Simulation summary

| compound | symmetry | case | theory | remark | result |
|---|---|---|---|---|---|
| gas-phase dissociative ionization e⁻ + Ni(MeCp)2 → Ni(MeCp)⁺ + MeCp + 2 e⁻ | - | - | PBE0-D3(BJ)//ωB97X-D3(BJ) | not checked against measurements; a ground state's spin is unsure | thermodynamic threshold energy at 0 K 10.03 eV |
| 4H-SiC (P63mc) with Ge on 2.08% of the C sites (1.0×10²¹ cm⁻³) | - | periodic array of neutral dopants, site beside 4 Si (quasi-cubic), at the undoped r2SCAN lattice, site symmetry 3m, no spin-orbit coupling | HSE06 on r2SCAN geometries | not checked against measurements; another form is close in energy, and other methods may prefer it | mean energy of the Ge p level in the valence band (above the valence band edge) -0.27 eV; bottom of the Ge p level in the valence band (above the valence band edge) -0.29 eV; top of the Ge p level in the valence band (above the valence band edge) -0.25 eV; filling of the Ge p level in the valence band 100 %; share on Ge of the Ge p level in the valence band 26 % |
| the reaction AlI2* + NiCl2* → AlClI2* + NiCl* on Al/Ni-terminated NiAl(110) | - | - | RPBE//rev-vdW-DF2 | further bonds break past the saddle | transition-state energy relative to the separately adsorbed reactants 0.53 eV |
| TaC | Fm-3m | randomly placed Al atoms on Ta sites, 12.0 per 100 lattice sites, or 24% of the Ta sites | PBEsol | - | closest Al···Al contact 2.94 Å; minimum interatomic distance r_min for Al-Ta pairs 2.99 Å; minimum interatomic distance r_min for Al-C pairs 2.09 Å; closest Ta···Ta contact 3.05 Å; minimum interatomic distance r_min for Ta-C pairs 2.14 Å; closest C···C contact 3.02 Å |
| otherwise H-covered Si(110) | - | reaction GeCl2(g) → GeCl2* (addition to dangling bonds; the Ge atom bridges the two sites) at two bonded surface atoms (bare Ge and bare Ge), 1.25 nm² cell | HSE06-D3(BJ)//r2SCAN+rVV10 with a ωB97M-V cluster correction | r2SCAN+rVV10 missed its lab check on barriers; a barrierless path may exist | activation barrier from the adsorbed state 0.22 eV; energy of the transition state above the separated reactants -0.58 eV; reverse activation barrier E_a(rev) 0.27 eV |
| Al_3 on Si(111) terminated with 1 ML CH₃, counted as one CH₃ per top Si atom | - | no reaction with the surface | rev-vdW-DF2 | the same calculation in r2SCAN+rVV10 missed its lab check | energy of the heaped or upright form less the flat-lying form -0.01 eV |
| InGaZnO₄ with an amorphous structure | - | O atom (bonded to 4 Zn; 3.01 Å from the defect) at an O vacancy (charge +2; the missing O was bonded to 3 In and 1 Zn; nearest metals In at 2.2 Å, In at 2.4 Å, Zn at 2.5 Å, In at 2.5 Å and Zn at 3.1 Å) | r2SCAN | not checked against measurements; a learned potential made the glass; without the cell's charged background, about 0.2 eV higher per unit of positive charge; with the core hole its sign may differ | initial-state O 1s binding energy relative to the average for oxygen in the defect-free film 0.54 eV; change in the atom's initial-state O 1s binding energy on introducing the defect 0.54 eV |
| polar orthorhombic (Pca21) ZrO2 with Sc on 6.25% of the cation sites and compensating vacancies on 1.56% of the O sites | - | (111) film at -1% biaxial strain, one quasi-random Zr30Sc2O63 cell, uniform polarization reversal with oxygen crossing the cation planes, through Pbcm | r2SCAN+rVV10 | not checked against measurements | activation barrier for ferroelectric switching 128.5 meV per formula unit; ΔE(reversed − initial), same dopant site occupancy 4.1 meV per formula unit; half of the polarisation reversal 2P_s along the c-axis 65.6 μC/cm2; spontaneous polarization P_s perpendicular to the film plane 38.6 μC/cm2 |
| thermal ALD of TaSi₂ on Si-terminated TaSi₂(101̄2) using TaI₅ and then SiH₂Cl₂ | - | doses: 10 Pa for 2 s then 100 Pa for 10 s, with 5 s purges | a mean-field microkinetic model on RPBE//rev-vdW-DF2 (worse than guessing on published processes) | this model missed its lab check; growth from the precursor alone may be false; self-limited growth, off the film's composition; the amount may depend on the film's assumed reach | net Si atom uptake per ALD cycle at 400 °C 3.6 atoms/nm²; net Ta atom uptake per ALD cycle at 400 °C 3.0 atoms/nm² |
| TiO₂(110) (rutile, initially clean) + 5.2 HF(ads) per nm² | - | removal of one surface atom as TiF4(g), surface unit cell of 1.15 nm² | r2SCAN+rVV10 | not checked against measurements; a rebuilt layer, which a real surface needn't reach; an upper bound; sensitive to the slab's thickness | lowest-energy removal cost among the sites examined, any ligands taken off the surface 5.70 eV |
| polar Pca2₁ phase of ZrO₂ with 6.25 cat.% In and compensating vacancies on 1.56% of O sites | - | (001) thin film under +2% biaxial strain, one quasirandom Zr₃₀In₂O₆₃ supercell | r2SCAN+rVV10 | - | average AIM (Bader) charge of In 1.99 e; average AIM (Bader) charge of Zr 2.69 e; average AIM (Bader) charge of O -1.34 e |
| the reaction CH3CH(CH3)OH* → CH3C(CH3)OH* + H* on Ni(111) | - | - | harmonic transition-state theory on r2SCAN+rVV10//rev-vdW-DF2 | the same calculation in rev-vdW-DF2 missed its lab check on barriers | base-10 logarithm of the forward reaction rate constant in s⁻¹ at 200 °C 3.4; base-10 logarithm of the forward reaction rate constant in s⁻¹ at 300 °C 5.1; base-10 logarithm of the forward reaction rate constant in s⁻¹ at 400 °C 6.3; common logarithm of the rate constant of the back reaction in s⁻¹ per site, at 300 °C and unit coverages 6.2; log₁₀ of the surface reaction probability per collision from the gas phase at 300 °C -4.0 |
| amorphous ternary oxide containing indium and zinc in a mole ratio of 1 to 5 | - | O atom (bonded to 1 In and 3 Zn; 3.11 Å from the defect) at an O vacancy holding one H (charge +1; as H on metal; the missing O was bonded to 3 In; nearest metals In at 2.1 Å, In at 2.2 Å, In at 2.9 Å, In at 3.5 Å and Zn at 3.6 Å) | LAK on r2SCAN geometries | such values missed their lab check; a learned potential made the glass | ¹⁷O C_Q 3.25 MHz |
| interstitial O in the Si₄O₅N₂/Si(001) interface region | - | 0.5 Å into the amorphous Si4O5N2 from interface 2, bonded to 2 Si at charge 0, Fermi level at the VBM of Si, against O2 molecules | HISS | one site in one model; the defect moves or rebonds away from this site; not checked against measurements | formation energy (q = 0) -4.24 eV |
| RhCl₂⁺ + NH₂ + 2e⁻ channel in electron ionization of gas-phase RhCl₂(NH₂) | - | - | r2SCAN-D4//ωB97X-D3(BJ) | not checked against measurements; a ground state's spin is unsure | thermodynamic threshold energy at 0 K 11.99 eV |
| zinc-blende-type AlN alloyed with Gd at a cation fraction of 25% | - | fully relaxed, single Al₃₆Gd₁₂N₄₈ SQS | HSE06 on r2SCAN+rVV10 geometries | this method missed its lab check; 4f levels left out | calculated VBM–CBM gap (counting any defect levels) 3.82 eV |